SnPtO4 in C2/m, No. 12 by OFR2 → theoretical direct gap E_g,dir 2.185 eV
TlTaSe3(001) surface in Pnma, No. 62, 14.7 Å thick film by HISS → ionization potential (IP) 5.78 eV
ordered Hf0.5Ti0.5S2 in P2_1/m, No. 11, neutral S vacancy (V_S) (next to 2 Hf and 1 Ti), cell size N_atoms = 36 by PBEsol+DMFT (remark: doubtful: differences from other cells or methods may come from unequal k-meshes, smearings or other settings) → highest long-lived on-site d-electron moment in the paramagnetic (PM) phase 0.253 μB, largest unscreened (instantaneous) d-shell local moment 1.446 μB
ordered Hf0.5Ti0.5Rh3 in P4/mmm, No. 123, substitutional Mn impurity at the Hf site (Mn_Hf), 1 of 4 replaced by DFT (r2SCAN) → lattice constant a 5.456 Å, c 3.852 Å, average bond length at the dopant site (12 nearest neighbors) 2.705 Å, change in average atomic volume -1.042 %
Au3Ag in P6_3/mmc, No. 194, neutral Ag vacancy (V_Ag), cell size N_atoms = 24 by DFT (PBEsol) (remark: doubtful) → DOS within ~0.4 eV of E_F 0.250 states/eV per atom
Pt2Ni3(101) surface in I4/mmm, No. 139, 5.3 Å thick film by hybrid DFT (HSE06) → magnetic moment per atom 0.71 μ_B/atom
Ba8Au2P(100) surface in C2/m, No. 12, 6.6 Å thick film by DFT (PBEsol) → DOS within ~0.2 eV of E_F 1.474 states/eV per atom
V4Cr5 in I4/mmm, No. 139 by HISS → theoretical bandgap 0.00 eV
fergusonite-type YVO4 by hybrid DFT (HSE06) → theoretical maximum gap around the Fermi energy 4.345 eV, theoretical energy of the lowest unoccupied state relative to the highest occupied state 4.345 eV [experiment: YVO4 (I41/amd): band gap 3.5 eV (host of activated phosphor)]
MgGaSnN3 in Cc by hybrid DFT (HSE06) → theoretical maximum gap around the Fermi energy 2.430 eV, theoretical energy of the lowest unoccupied state relative to the highest occupied state 2.430 eV
Sc4SiGe3O14 in R-3m, No. 166 by DFT (PBEsol) (remark: doubtful: the cell and its end members may not have kept one structure) → energy relative to the composition-weighted average of Sc2Si2O7 and Sc2Ge2O7 in their Fd-3m forms 1.826 meV per atom
Ca2MgPd3As4 in P-4m2, No. 115, substitutional Au impurity at the Pd site (Au_Pd) (4-fold site), 1 of 12 replaced by optB88-vdW (remark: doubtful: it includes the strain energy of another functional's geometry) → substitutional energy 0.36 eV
AgH3NBr(010) surface in P2_1/m, No. 11, 8.9 Å thick film by vdW-DF2 (remark: doubtful: it includes the strain energy of another functional's geometry) → surface energy γ 0.16 J m-2
BaW4O12 in Im-3m, No. 229, substitutional N impurity at the O site (N_O), 1 of 24 replaced by hybrid DFT (HSE06) (remark: doubtful) → substitutional energy 3.54 eV
HfNbTaTiC4 in P-1 by DFT (r2SCAN) → enthalpy of formation -0.94 eV atom⁻¹
Pd3CuZn(110) surface in Cmcm, No. 63, 7.9 Å thick film by PBEsol+DMFT (remark: doubtful: differences from other cells or methods may come from unequal k-meshes, smearings or other settings) → QP mass enhancement 1.002